{"compound": "SrCaMgPBi", "space_group": "Cmc21", "method": "HSE06", "average volume per atom [A^3/atom]": 29.3}
{"compound": "Ge3Te4", "space_group": "R-3m", "method": "BEEF-vdW", "average volume per atom [A^3/atom]": 29.6}